DFT results

r2SCAN predicts that a Zn atom (bonded to 4 O; 2.35 Å from the defect) at interstitial H (charge -1; as H on metal; nearest metals Zn at 1.7 Å, Zn at 1.8 Å, Zn at 2.3 Å, Zn at 2.4 Å and Zn at 2.7 Å) in amorphous gallium-zinc oxide (1:1 Ga:Zn) (remark: not checked against measurements; a learned potential made the glass; usually not the lowest form at this charge; includes a lasting rearrangement of the glass; without the cell's charged background, about 0.2 eV higher per unit of positive charge; with the core hole its sign may differ) has an initial-state Zn 1s binding energy relative to the average for zinc in the defect-free film of 0.17 eV and a defect-induced initial-state shift in the Zn 1s binding energy of the same atom of 0.27 eV.
r2SCAN predicts that a Zn atom (bonded to 4 O and 1 H; to 4 O without the defect; 1.96 Å from the defect) at an O vacancy holding one H (charge -1; as H on metal; the missing O was bonded to 2 Ga and 2 Zn; nearest metals Ga at 1.8 Å, Zn at 2.2 Å, Ga at 2.4 Å, Zn at 3.3 Å and Ga at 3.6 Å) in amorphous In-Ga-Zn-O (In:Ga:Zn = 1:3:2) (remark: not checked against measurements; a learned potential made the glass; metals trap two of the electrons, and in HSE06 such forms are almost never as stable as charge +1; without the cell's charged background, about 0.2 eV higher per unit of positive charge; with the core hole its sign may differ) has an initial-state Zn 1s binding energy relative to the average for zinc in the defect-free film of 0.15 eV and a defect-induced initial-state shift in the Zn 1s binding energy of the same atom of 0.15 eV.
r2SCAN gives a Zn atom (bonded to 5 O; to 4 O without the defect; 3.90 Å from the defect) at an O vacancy (charge +2; the missing O was bonded to 2 In and 2 Zn; nearest metals In at 2.4 Å, Zn at 2.5 Å, Zn at 2.7 Å, In at 2.8 Å and Zn at 2.9 Å) in amorphous In-Zn oxide (In:Zn = 1:2) (remark: not checked against measurements; a learned potential made the glass; includes a lasting rearrangement of the glass; without the cell's charged background, about 0.2 eV higher per unit of positive charge; with the core hole its sign may differ) an initial-state Zn 1s binding energy relative to the average for zinc in the defect-free film of -0.15 eV and a defect-induced initial-state shift in the Zn 1s binding energy of the same atom of 0.14 eV.
r2SCAN predicts that a Zn atom (bonded to 4 O; 3.50 Å from the defect) at interstitial H (charge -1; as a hydroxyl; nearest metals Ga at 2.5 Å, Zn at 2.6 Å, Ga at 2.7 Å, Zn at 2.7 Å and Zn at 2.9 Å) in amorphous gallium-zinc oxide (2:1 Ga:Zn) (remark: not checked against measurements; a learned potential made the glass; metals trap two of the electrons; includes a lasting rearrangement of the glass; without the cell's charged background, about 0.2 eV higher per unit of positive charge; with the core hole its sign may differ) has an initial-state Zn 1s binding energy relative to the average for zinc in the defect-free film of -0.29 eV and a defect-induced initial-state shift in the Zn 1s binding energy of the same atom of -0.04 eV.
r2SCAN gives a Zn atom (bonded to 4 O; to 5 O without the defect; 2.54 Å from the defect) at an O vacancy (charge +2; the missing O was bonded to 4 Zn; nearest metals Zn at 2.1 Å, Zn at 2.4 Å, Zn at 2.5 Å, Zn at 2.5 Å and Zn at 3.0 Å) in amorphous gallium-zinc oxide (1:5 Ga:Zn) (remark: not checked against measurements; a learned potential made the glass; without the cell's charged background, about 0.2 eV higher per unit of positive charge; with the core hole its sign may differ) an initial-state Zn 1s binding energy relative to the average for zinc in the defect-free film of -0.21 eV and a defect-induced initial-state shift in the Zn 1s binding energy of the same atom of 0.23 eV.
r2SCAN predicts that a Zn atom (bonded to 5 O; 2.51 Å from the defect) at two interstitial H from a split H2 (charge 0; as one H on metal and a hydroxyl; the metals nearest to either H are Zn at 1.7 Å, Zn at 1.8 Å, Ga at 2.3 Å, Zn at 2.5 Å and In at 2.7 Å) in amorphous In-Ga-Zn-O (In:Ga:Zn = 1:3:6) (remark: not checked against measurements; a learned potential made the glass; with the core hole its sign may differ) has an initial-state Zn 1s binding energy relative to the average for zinc in the defect-free film of -0.09 eV and a defect-induced initial-state shift in the Zn 1s binding energy of the same atom of 0.40 eV.